## Sr2Au2Bi (space group Cmmm)
r2SCAN meta-GGA results
lattice parameter along the a axis: 4.743 Å
cell parameter along the b axis: 15.46 Å
cell parameter along the c axis: 3.885 Å
density ρ: 9.072 g/cm^3
nearest-neighbor distance averaged over all atoms: 3.051 Å
minimum Au–neighbor distance d_min: 2.797 Å

## FeGa4 (space group P4/mmm)
r2SCAN meta-GGA results
magnetic moment: 0.42 μB per atom